Computed values

| Compound | Space group | Case | Theory | Remark | Axial ¹⁸¹Ta hyperfine coupling b (A∥ = a + 2b) [MHz] |
|---|---|---|---|---|---|
| monoclinic HfO2 | P21/c | Lu on Hf's site next to Ta on Hf's site, charge +1, spin 1/2, about C1 symmetry, nucleus: Ta with 7 O at 1.91 to 2.21 Å, part of the defect, 3.71 Å from the atom with the most spin | PBEsol on HSE06 geometries | transition-metal guests' couplings missed their lab check; the isotropic part lacks core polarization | 0.07 |